Simulation summary

| compound | symmetry | system | theory | remark | result |
|---|---|---|---|---|---|
| otherwise clean Si(001)-2×1, with its top layer of Ge | - | reaction C2H5* → H* + C2H4(g) (β-hydride elimination; the group's β H atom goes to a surface Ge atom that is two bonds from its site) at the two atoms of one dimer (Ge-C2H5 and Ge-H), 2.36 nm² cell | r²SCAN+rVV10 | not checked against measurements; a spin crossing wasn't calculated; a state with two lone dangling bonds may have a lower, spin-polarized form | forward activation energy 1.80 eV; reverse barrier height with respect to the products in their adsorbed state 0.49 eV |
| gas-phase dissociative ionization e⁻ + SiF3(NMe2) → SiF2(NMe2)⁺ + F + 2 e⁻ | - | - | PBE0-D3(BJ)//ωB97X-D3(BJ) | not checked against measurements | thermochemical reaction threshold ΔE(0 K) 13.90 eV |
| beta-silicon nitride | - | point defect Mn_Si | DFT-HSE06 | this method missed its lab check on levels | spectral width of the emission at T = 300 K (h⁺ capture, initial q = -2) 0.69 eV |
| gas-phase reaction HfCl4(CO) → HfCl4 + CO | - | - | r²SCAN-D4//PBE0-D3(BJ) | not checked against measurements | ΔH_diss(298 K) of the bond 26.1 kJ/mol |
| α-cristobalite SiO2(101) with 4.9 NH2 per nm² | - | surface N atom (bonded to 2 H and Si, and to Hf of the adsorbate; donating an H bond to N; 0.4 Å below the adsorbate-free surface's top heavy atom) beside the adsorbed product of the step N-H* + Hf(NEtMe)4 → N-Hf(NEtMe)3* + HNEtMe, coverage 0.61 per nm² | r²SCAN ΔSCF on r²SCAN+rVV10 geometries | its lab check passed, but had no case like this; one of several forms of this termination; the surface is metastable, as it has a lower form; the product may have lower forms | N 1s binding energy (referenced to the vacuum level of the adsorbate-free surface, calibrated to one measured line) 403.30 eV |
| Al2O3 on In0.5Ga0.5As(110) | - | O atom (bonded to 3 Al at 1.71 to 1.85 Å; 5.3 Å into the amorphous Al2O3 from the interface) in a stack | HSE06 ΔSCF | atoms' shifts narrowly missed their lab check; one small model of the interface; the alloy is an ordered stand-in | O 1s core-level shift with respect to the mean binding energy in the a-Al2O3 interior -0.07 eV |
| aqueous conversion of [Ni(C6H6O7)(H2O)3] (octahedral, triplet, ligand bound by 1 alcohol OH and 2 carboxyl O, protonated at carboxyl O and coordinated alcohol O) to [Ni(C6H6O7)(H2O)4] (octahedral, triplet, ligand bound by 1 alcohol OH and 1 carboxyl O, protonated at carboxyl O and coordinated alcohol O) | - | balanced by liquid water; ligand, in any protonation state: citrate | LC-ωPBE-D3(BJ)/SMD//B3LYP-D4 with no outer waters | not checked against measurements | standard ΔG at 25 °C 20.4 kJ/mol |
| the reactant complex of the gas-phase protolysis Cu(iPr-amd) + HCOOH → Cu(HCOO) + HiPr-amd | - | singlet; HiPr-amd: N,N'-diisopropylacetamidine, iPr-amd: N,N'-diisopropylacetamidinate | ωB97X-D3(BJ) | - | H–N separation for the bond created by the reaction 3.52 angstrom; H-N MBO (bond formed on reaction) 0.00 |
| gaseous Ni(PH3)⁺ | - | doublet, cation of: (phosphine)nickel | ωB97X-D3(BJ) | - | Ni-P internuclear distance 2.249 angstrom |
| gas-phase oxidative addition Rh(C2H4)Cp + H2 → RhH2(C2H4)Cp | - | - | r²SCAN-D4//ωB97X-D3(BJ) | the same calculation in ωB97M-V missed its lab check on transition metals' reaction enthalpies | ΔH of reaction at 298 K -129.0 kJ/mol |
| gas-phase DEA reaction ReS3 + e⁻ → ReS2 + S⁻ | - | - | PBE0-D3(BJ)//ωB97X-D3(BJ) | not checked against measurements | thermochemical reaction threshold ΔE(0 K) 2.83 eV |
| isolated Rb⁰–Te⁰ atom pair | - | lowest electronic state found, relative to the separate atoms | scalar-relativistic Hartree-Fock | not checked against measurements | interaction energy at a separation of 0.7 Å 985.3 eV; interaction energy at a separation of 0.8 Å 600.4 eV; interaction energy at a separation of 0.9 Å 378.8 eV; interaction energy at a separation of 1 Å 250.1 eV; interaction energy at a separation of 1.1 Å 171.1 eV; interaction energy at a separation of 1.2 Å 119.4 eV |
| bare W(110) vs. amorphous Si3N4 (4.3 nm⁻² NH2, 4.3 nm⁻² NH) | - | initial uptake of methoxo(methyl)bis(methylcyclopentadienyl)hafnium after the inhibitor 3-hexyne (100 Pa; a full layer wherever it stays), precursor at 10 Pa | transition-state theory on rev-vdW-DF2//r²SCAN+rVV10 (no better than guessing on published processes) | this method missed its lab check on sticking probabilities; first steps on ideal surfaces, not a film's selectivity; one patch of a glass that a learned potential made; the slab has a lower form; this approach missed its lab check on selectivity; uptake on W(110) is rough | log10 uptake rate on W(110) minus log10 uptake rate on Si3N4 at 150 °C -12.6; log10 uptake rate on W(110) minus log10 uptake rate on Si3N4 at 250 °C -10.0; log10 uptake rate on W(110) minus log10 uptake rate on Si3N4 at 350 °C -8.3 |
| an isolated pair of neutral S and In atoms | - | lowest electronic state found, the interaction energy over the bare nuclei's repulsion | scalar-relativistic r²SCAN | not checked against measurements | Coulomb screening function at an internuclear distance of 0.7 Å 0.0316; Coulomb screening function at an internuclear distance of 0.8 Å 0.0216; Coulomb screening function at an internuclear distance of 0.9 Å 0.0148; Coulomb screening function at an internuclear distance of 1 Å 0.0104; Coulomb screening function at an internuclear distance of 1.1 Å 0.00742; Coulomb screening function at an internuclear distance of 1.2 Å 0.00531 |
| 1L-GeS in the SnS-type phase | - | at -2% biaxial strain, relaxed from a polar start | DFT-PBEsol | not checked against measurements | in-plane lattice constant along armchair 3.951 angstrom; lattice constant along the zigzag direction 3.661 angstrom; distance between the top and bottom atomic planes 2.42 angstrom; off-centre shift of the cations in the armchair direction 0.288 angstrom; 2D in-plane polarisation 350 pC/m; metal-ion effective charge averaged over its polar off-centering 5.5 e |
| reaction Co(cyclo[C(CHCH3)CHCHCHCH])(EtCp)* → Co(EtCp)* + cyclo[C(CHCH3)CHCHCHCH]* on Co(0001) | - | - | optB88-vdW//rev-vdW-DF2 | this method puts whole depositions too far uphill | energy of reaction with all species adsorbed separately -0.96 eV |
| amorphous form of InGaZnO4 | - | Ga atom (neighbours O at 1.83, 1.85 and 1.89 Å; nearest metal Ga at 3.10 Å; 2.04 Å from the defect) with the most spin in its sphere at an O vacancy (charge +1; the missing O was bonded to 1 In and 3 Ga; nearest metals Ga at 2.0 Å, Ga at 2.3 Å, Ga at 2.4 Å, In at 2.5 Å and Ga at 3.7 Å) | DFT-r2SCAN | a learned potential made the glass; it may ionize in a larger cell; this form is never the stable one in HSE06 | spin-up minus spin-down s-electron count in the atomic PAW sphere 0.120 electrons; p contribution to the atom's net spin in its projector augmented-wave (PAW) sphere 0.102 electrons; local d spin magnetization in the PAW sphere 0.003 electrons |
| aqueous reaction H9FN6Si4 (SMILES F[Si]12N[SiH]3N[SiH](N[SiH](N3)N1)N2) + H2O → H11FN6OSi4 (SMILES N[SiH]1N[SiH]2N[SiH](N1)N[Si](O)(F)N2) | - | undissociated molecules at 1 mol/L in pure water, no explicit solvent | ωB97M-V/SMD//B3LYP-D4 | checked against only a few measurements | Gibbs free energy of reaction at 25 °C -88.1 kJ/mol; electronic reaction energy -118.8 kJ/mol |
| amorphous InGaZnO_x (In/Ga/Zn molar ratio 2/1/2) | - | Ga atom (bonded to 5 O at 1.83 to 2.20 Å), defect-free, quenched sample 2 | DFT-r2SCAN | such values missed their lab check; a learned potential made the glass | ⁷¹Ga C_Q -31.1 MHz; electric field gradient asymmetry parameter 0.58 |
| Si at the Σ5 (001) twist grain boundary in bcc Mo | - | substituting for Mo, 2.01 solute atoms per nm² | PBEsol + Landauer transport | the same calculation in r2SCAN missed its lab check on pure metals' clean boundaries; may not be converged | RA_doped − RA_clean -0.040 fΩ m²; specific resistance 1.03 fΩ m²; mean reflection coefficient for electrons 56.8 %; G/A (Landauer) 0.5503 ×10¹⁵ S/m² |
| fluorinated alpha-Al2O3(0001), 10.2 F/nm² | - | ligand transfer F* + Hacac → acac* + HF, which hands acac to a top Al atom (originally bonded to 2 O and 2 F), 1.37 nm² cell | r²SCAN+rVV10 | the starting site has a lower form | Bader charge of the reacting Al atom at the transition state 2.62 e; Bader charge of the reacting F atom at the transition state -0.80 e; Bader charge of the reacting H atom at the transition state 0.67 e; Bader charge of the reacting O atom at the transition state -1.31 e |
| non-crystalline Ta2O5 with 4.7 surface OH groups per square nanometer | - | tricarbonyl(trimethylenemethane)ruthenium adsorbed on a full inhibitor layer of (dimethylamino)trimethylsilane (bound by SiMe3(NMe2) + H* → SiC3H9* + C2H7N; 3.9 per nm²), 1.27 nm² cell | transition-state theory on optB88-vdW//r²SCAN+rVV10 | not checked against measurements; one patch of a glass that a learned potential made; the slab has a lower form; with estimated vibrations | common logarithm of k_des in s⁻¹ for the molecularly adsorbed species leaving intact at 150 °C 10.2; common logarithm of k_des in s⁻¹ for the molecularly adsorbed species leaving intact at 250 °C 11.6; common logarithm of k_des in s⁻¹ for the molecularly adsorbed species leaving intact at 350 °C 12.6 |
| amorphous InGaZnO_x (In/Ga/Zn molar ratio 2/1/1) | - | O atom (bonded to 2 In and 2 Ga; 2.81 Å from the defect) at an O vacancy holding one H (charge +1; as H on metal; the missing O was bonded to 2 Ga and 1 Zn; nearest metals Ga at 1.8 Å, Zn at 1.9 Å, Ga at 2.6 Å, Ga at 2.7 Å and Ga at 3.7 Å) | HSE06 on r²SCAN geometries | such values missed their lab check; a learned potential made the glass | nuclear quadrupole coupling constant C_Q of ¹⁷O -2.74 MHz |
| clean β-Mo2N(001) slab | - | surface Mo atom (bonded to 3 N; 0.3 Å below the surface's top heavy atom; one of 8 alike) | r²SCAN ΔSCF on r²SCAN+rVV10 geometries | its lab check passed, but had no case like this | ΔBE(Mo 3d5/2) vs. the substrate peak -0.07 eV; ΔBE_initial(Mo 3d5/2) vs. substrate peak -0.06 eV; screening component of the substrate-referenced molybdenum 3d5/2 binding-energy shift -0.01 eV |
| amorphous In-Ga-Zn oxide (In:Ga:Zn = 1:2:1) | - | O atom (bonded to 1 Ga and 3 Zn at 1.86 to 2.14 Å), defect-free, quenched sample 1 | DFT-r2SCAN | such values missed their lab check; a learned potential made the glass | nuclear quadrupole coupling constant C_Q of ¹⁷O -2.44 MHz; electric field gradient asymmetry parameter 0.51 |
| isolated Mg⁰–Ta⁰ atom pair | - | lowest electronic state found, head-on collision, by centre-of-mass energy | scalar-relativistic Hartree-Fock | not checked against measurements; lacks spin-orbit coupling, which matters here | distance of closest approach r0 at E = 1 eV 2.319 angstrom; distance of closest approach r0 at E = 3 eV 2.037 angstrom; distance of closest approach r0 at E = 10 eV 1.662 angstrom; distance of closest approach r0 at E = 30 eV 1.332 angstrom; distance of closest approach r0 at E = 100 eV 1.025 angstrom |
| amorphous Ru80B20 | - | melt-quenched | DFT-PBEsol | a learned potential made the glass | g(EF) 0.87 states/(eV atom) |
| monoclinic (P21/c) ZrO2 with Sc on 12.5% of the cation sites and Nb on 12.5% of the cation sites | - | stress-free, one quasi-random Zr24Sc4Nb4O64 cell | r²SCAN+rVV10 | not checked against measurements | ⟨ε∞⟩ 5.05 |
| diamond cubic silicon | - | point defect Mo_Si, charge -1, spin 1/2, about D2d symmetry, nucleus: Si with 4 Si at 2.35 to 2.36 Å, 4.51 Å from the atom with the most spin, mean of 8 alike | DFT-HSE06 | the isotropic part lacks core polarization | isotropic ²⁹Si hyperfine parameter A_iso 1.51 MHz; axial spin-dipolar term b of the ²⁹Si A-tensor (A∥ = a_iso + 2b) -0.18 MHz |
| Re substituting for Se in free-standing monolayer 2H-WSe2 | - | - | dielectric-dependent range-separated hybrid r²SCAN | - | equilibrium charge state at midgap 0.00 e; most positive stable charge state 1 e; smallest stable q (signed) -1 e |
| hcp Hf | P63/mmc | - | PBEsol + Boltzmann transport with electron-phonon scattering | - | phonon-limited electrical resistivity along a at 295 K 30.0 micro-ohm cm; phonon-limited electrical resistivity along c at 295 K 27.2 micro-ohm cm; phonon-limited resistivity 3/Tr(σ) at 295 K 29.0 micro-ohm cm; electron mean free path at 295 K, ρλ/ρph 4.68 nm |
| the second intermediate in the aqueous cleavage of the Si-N bond of Si(NHSiH3)(NH2)2-NHSiH3 (a cluster model of silicon nitride) by HF with H3O⁺ | - | 3 further explicit waters, etchant at 1 mol/L, its parts already together, associative path; at this point: adduct | ωB97M-V/SMD//B3LYP-D4 | - | Wiberg bond order between the central Si and the leaving N 0.67; IAO charge on the central Si atom 1.75 e; leaving N atom charge (IAO) -1.18 e |